Simulation summary

Crystal, Symmetry, Case, Theory, Remark, Average volume per atom [A^3/atom]
tetragonal NbAl3, P4/mmm, -, HISS, -, 16.5
tetragonal MgNiO2, I41/amd, ε_biax = -1% in the (001) plane, DFT (PBEsol), not the ground state, 9.0
trigonal BGaAlP3, P3m1, -, DFT (PBEsol), -, 17.3
Ir3CuAl4, P4/mmm, -, hybrid DFT (HSE06), -, 13.3
hexagonal Sc2MoB6, P6/mmm, -, DFT (r2SCAN), -, 9.3
hexagonal AgCu5, P-62m, -, DFT (PBEsol), -, 12.3
Ru2CuAl3, Cmmm, -, PET-OMAD-S (machine-learned potential), -, 13.0
tetragonal Y3AuCu2, P4/mmm, -, DFT (r2SCAN), -, 21.6
tetragonal Rh3CuAl4, P4/mmm, -, hybrid DFT (HSE06), -, 13.1
orthorhombic Sn3CdO4, Amm2, -, vdW-DF3-opt2, -, 17.4
tetragonal La2MgCd, P4/mmm, -, hybrid DFT (HSE06), -, 31.1
Mg2NbPd3, P4/mmm, -, r2SCAN+D3(BJ)+SOC, -, 15.4